Calculated properties

According to r2SCAN shifted to the HSE06 gap, F$_{12}$Li$_{3}$Na$_{3}$Sc$_{2}$ in No. 230 has an energy at which direct absorption first reaches 10 per micrometre of 9.63 eV, a direct absorption coefficient at 589 nm of 0.00 per μm and a maximum theoretical PV efficiency for a 0.5-micrometer-thick absorber (direct absorption only) of 0.0 %.

According to r2SCAN+U+rVV10, Cl$_{8}$MoRbTl$_{2}$ in No. 10 has a Mo–Cl nearest-neighbor distance of 2.42 Å, a Tl–Cl nearest-neighbor distance of 2.82 Å and a Rb–Cl nearest-neighbor distance of 3.24 Å.

At the DFT (r2SCAN) level, Ti4AgZn in P4/mmm (remark: metallic, and in good metals electrons carry most of the heat) shows an electron thermal conductivity k$_{e}$ at 300 K (WF law) of 15 W/m·K, a Pugh's ratio B/G of 2.09, a longitudinal wave speed c$_{L}$ of 5.74 km/s, a shear-wave speed c$_{s}$ of 3.10 km/s, a v$_{m}$ of 3.46 km/s, a Debye temperature T$_{D}$ of 405 K and a κ$_{ph}$,min of 1.0 W/m·K.

At the hybrid DFT (HSE06) level, rhombohedral Rb2KGa3F12 in R-3m, no. 166 shows a calculated direct gap E$_{g}$^dir of 8.04 eV and a bandgap calculated with spin–orbit coupling (SOC) of 8.00 eV.

At the DFT (r2SCAN) level, MgPt2 in C2/m shows an elastic constant C$_{11}$ of 266 GPa, an elastic constant C$_{12}$ of 142 GPa, an elastic constant C$_{13}$ of 116 GPa, an elastic constant C$_{22}$ of 255 GPa, an elastic constant C$_{23}$ of 139 GPa and an elastic constant C$_{33}$ of 293 GPa.

According to DFT (r2SCAN), Ge$_{3}$Pd$_{4}$SbSr$_{2}$ in No. 115 has an ε″ (interband, 3 eV) of 4.8 and an ε″ (interband, 5 eV) of 7.2.

At the DFT (r2SCAN) level, Ba$_{2}$O$_{6}$PdTa in No. 225 shows a wavelength of the reflectance dip of 420 nm and a dip reflectivity R$_{dip}$ of 13 %.

At the DFT (r2SCAN) level, CuRhSn$_{4}$ in No. 140 shows a Rh–Cu nearest-neighbor distance of 2.80 Å and a Rh–Sn nearest-neighbor distance of 2.81 Å.